Sc2TiNbO7 in Cm was studied in AM05+U (remark: doubtful: a missing or small moment may come from starting with too little spin, or none), where its average DOS within approximately ±0.4 eV of the Fermi level equals 0.297 states/eV per atom.

Within PBEsol, Mg5Y in P2/m is found to have an average DOS within approximately ±0.4 eV of the Fermi level of 0.622 states/eV per atom.

NiPt3Si8 in Pm-3m was studied in vdW-DF2, where its average DOS within approximately ±0.4 eV of the Fermi level equals 0.367 states/eV per atom.

Within MN15-L, Ta3MoAu2 in Amm2 is found to have an average DOS within approximately ±0.4 eV of the Fermi level of 0.634 states/eV per atom.

Within PBEsol, Ti3Ni2In in P4/mmm is found to have an average DOS within approximately ±0.4 eV of the Fermi level of 1.144 states/eV per atom and a max. Γ phonon freq. (computed cell) of 304.0 1/cm.

Hf3ZrMo6Cr2 in R3m was studied in BEEF-vdW, where its average DOS within approximately ±0.4 eV of the Fermi level equals 0.684 states/eV per atom.

Within r²SCAN, Ca2FeN2 in C2/m (remark: not the ground state) is found to have an average DOS within approximately ±0.4 eV of the Fermi level of 0.237 states/eV per atom, a near-EF spin polarization of -31.18 % and a largest atomic spin magnetic moment of 1.723 μ_B.

LuTi2Al4 in I4/mmm was studied in r²SCAN, where its average DOS within approximately ±0.4 eV of the Fermi level equals 0.829 states/eV per atom and its max. Γ phonon freq. (computed cell) equals 382.9 1/cm.

Within r2SCAN+D3(BJ), Cu2Si2S3O3 in Pmm2 is found to have an average DOS within approximately ±0.4 eV of the Fermi level of 0.236 states/eV per atom, a near-EF spin polarization of -41.67 % and a largest atomic spin magnetic moment of 0.269 μ_B.

Within r2SCAN+SOC, MnP-type zirconium monotelluride in Pnma is found to have an average DOS within approximately ±0.4 eV of the Fermi level of 0.443 states/eV per atom.

ZrTa3Si4Te4 in I4mm was studied in r2SCAN+D3(BJ), where its average DOS within approximately ±0.4 eV of the Fermi level equals 0.352 states/eV per atom.

Within r2SCAN+SOC, W3Ta8Mo in Immm (at 16 GPa) is found to have an average DOS within approximately ±0.4 eV of the Fermi level of 0.871 states/eV per atom.

Within WC, Zr3B4 in Immm is found to have an average DOS within approximately ±0.4 eV of the Fermi level of 0.450 states/eV per atom.

CoPt2 in C2/m was studied in WC, where its average DOS within approximately ±0.4 eV of the Fermi level equals 1.168 states/eV per atom, its near-EF spin polarization equals -32.60 % and its largest atomic spin magnetic moment equals 1.927 μ_B.

B2 AlIr in Pm-3m was studied in LDA, where its average DOS within approximately ±0.4 eV of the Fermi level equals 0.334 states/eV per atom.

Within r²SCAN, TiRh in Cmmm is found to have an average DOS within approximately ±0.4 eV of the Fermi level of 0.886 states/eV per atom, an isotropically averaged Drude plasma energy of 4.802 eV and a bulk resistivity × MFP, directional mean of 8.572 10⁻¹⁶ Ω m².

Within PBEsol, HfTaVC2 in C2 (remark: doubtful: it relaxed to a cell whose proportions differ from the given one's by over 8%) is found to have an average DOS within approximately ±0.4 eV of the Fermi level of 0.362 states/eV per atom, a max. Γ phonon freq. (computed cell) of 829.2 1/cm and an excess enthalpy over a mechanical mixture of Immm HfV2C2 and Immm HfTa2C2 of 38.31 meV per atom.

La6Te4SO in C2/m (at 8 GPa) was studied in r2SCAN+D4, where its average DOS within approximately ±0.4 eV of the Fermi level equals 0.502 states/eV per atom.

HfZrTaNbGe2 in C2/c was studied in WC, where its average DOS within approximately ±0.4 eV of the Fermi level equals 0.512 states/eV per atom.

Within r²SCAN, Ti3V3C5N in P4/mmm is found to have an average DOS within approximately ±0.4 eV of the Fermi level of 0.455 states/eV per atom.

Within r²SCAN, Nb2Cu3Ag in P-6m2 is found to have an average DOS within approximately ±0.4 eV of the Fermi level of 0.355 states/eV per atom, a max. Γ phonon freq. (computed cell) of 262.5 1/cm and an excess enthalpy over a mechanical mixture of P6/mmm NbCu2 and P6/mmm NbAg2 of 42.95 meV per atom.

Within MS-PBEl, Sc2ZrPdPt2 in C2/c is found to have an average DOS within approximately ±0.4 eV of the Fermi level of 0.496 states/eV per atom.

Pt4Mg3In5 in P-43m was studied in MS-PBEl (remark: doubtful), where its average DOS within approximately ±0.4 eV of the Fermi level equals 0.427 states/eV per atom and its excess enthalpy over a mechanical mixture of Fm-3m PtIn2 and Fm-3m PtMg2 equals -37.87 meV per atom.

Within rMS-RPBEl, La4Ga2Al4SnGe in Imm2 is found to have an average DOS within approximately ±0.4 eV of the Fermi level of 0.457 states/eV per atom.